{"formula": "EuO₃H₃", "sg": "P6₃/m, no. 176", "xc": "r2SCAN", "remark": "Force constants that were fitted to randomly displaced supercells do give a clearly imaginary mode, which these waves may have missed", "vibrational free energy (50 K) [meV/atom]": 159, "vibrational free energy (100 K) [meV/atom]": 158, "vibrational free energy (200 K) [meV/atom]": 150, "vibrational free energy (298 K) [meV/atom]": 136, "vibrational free energy (600 K) [meV/atom]": 62, "vibrational free energy (1000 K) [meV/atom]": -82}
{"formula": "CuCe₃SiS₇", "sg": "P6₃, no. 173", "case": "T/K = 600", "xc": "r2SCAN", "cubic forces at classical thermal displacements percent of harmonic": 25, "four phonon percent of heat carrying phonons scattering": 8, "tunnelling percent of conductivity": 18}
{"formula": "apatite-type Sr₅As₃O₁₂F", "xc": "r2SCAN", "mean phonon frequency (Sr) [cm-1]": 135, "mean phonon frequency (As) [cm-1]": 332, "mean phonon frequency (O) [cm-1]": 432, "mean phonon frequency (F) [cm-1]": 216}
{"formula": "CdNaAsO₄", "sg": "Pnma, no. 62", "xc": "r2SCAN", "static permittivity": 7.0}